First-principles data

SnTa2Te6 (C2/m); optB86b-vdW (remark: doubtful: it includes the strain energy of another functional's geometry); enthalpy of formation -0.26 eV/atom
In4TlI5 (C2/m), Hg substitutional on In (site 2 of 2), 1 out of 12; PET-OMat-S (machine-learned potential); energy of substitution 0.67 eV